First-principles data

Compound, System, Method, Remark, Quadrupole coupling C_Q of ⁶⁷Zn [MHz]
low-density a-InGaZnO₄ (ρ = 5.24 g/cm³), "Zn atom (bonded to 4 O; 2.97 Å from the defect) at an O vacancy holding two H (charge +2; as one H on metal and a hydroxyl; the missing O was bonded to 2 In and 1 Ga; nearest metals Ga at 1.8 Å, In at 2.3 Å, In at 2.4 Å, Ga at 3.2 Å and In at 3.4 Å)", LAK on r2SCAN geometries, such values missed their lab check; a learned potential made the glass, 20.0